Computed values

Formula, Case, Functional, Remark, "E_B(Cu 2p3/2) (E_F = 0, calibrated to one experimental line) [eV]", Binding energy offset of the copper 2p3/2 photoemission peak from the substrate's own peak [eV]
clean (111) surface of copper, "surface Cu atom (bonded to 9 Cu, and to C of the adsorbate; level with the adsorbate-free surface's top heavy atom; one of 3 alike) beside reacted COS (split into CO (on Cu) and S (on Cu)), coverage 1.14 per nm²", RPBE ΔSCF on r²SCAN+rVV10 geometries, "its lab check passed, but had no case like this; other products may be lower", 933.04, 0.23